First-principles data

| Crystal | Symmetry | System | Functional | Remark | Result | experimental value |
|---|---|---|---|---|---|---|
| Ba2Mg4AgAuSi2 | Amm2 | - | HSEsol | - | calculated band gap Eg 0.00 eV | - |
| tetragonal TiBaO3 | P4mm, #99 | - | rigid-ion Morse (force field) | doubtful | incompressibility 163 GPa | bulk modulus 161.92 GPa |
| Rh4Cu2B3 | Amm2 | neutral Rh vacancy (site 2 of 4), 36-atom cell, from the pure elements | HSE06 hybrid DFT | doubtful: it includes the strain energy of another functional's geometry | formation enthalpy 2.95 eV | - |
| monoclinic Sn6As2PSe6 | C2/m, #12 | - | rev-vdW-DF2 | - | crystal density 6.016 g/cc; ⟨dNN⟩ 2.766 Å; lattice parameter along the a axis 6.859 Å; unit-cell edge length b 11.88 Å; c 9.542 Å; β angle of the conventional unit cell 103.9 deg | - |
| hexagonal Pb3ZnLa5 | P6_3/mcm, #193 | - | SevenNet-0 (machine-learned potential) | - | elastic tensor component C44 8.88 GPa; ν_VRH 0.400; isotropic aggregate VP 2.645 km/s; isotropic aggregate VS 1.079 km/s; Debye temperature derived from elastic moduli 114.0 K | - |
| tetragonal ordered Mg0.4Cd0.6Se0.4Te0.6 | I-4m2, #119 | - | PET-OMat-S+D3(BJ) (machine-learned potential) | - | elastic tensor component C44 16.61 GPa; ν_VRH 0.370; isotropic aggregate VP 3.443 km/s; isotropic aggregate VS 1.565 km/s; Debye temperature derived from elastic moduli 166.2 K | - |
| trigonal Al2CeGe2 | P-3m1, #164 | (10-11) face, thickness t = 9.7 Å | r2SCAN meta-GGA | - | magnetization M 0.26 μB per atom | - |
| hexagonal Zn6Y2Ge3 | P-62m, #189 | - | DFT (PBEsol) | - | elastic tensor component C33 168.2 GPa; elastic tensor component C44 56.26 GPa; ν_VRH 0.246; isotropic aggregate VP 4.895 km/s; isotropic aggregate VS 2.839 km/s; Debye temperature derived from elastic moduli 362.1 K | - |